Computed values

When Ir5Al6 in Immm, #71 is calculated with TM, the mean atomic volume is 14.1 A^3/atom.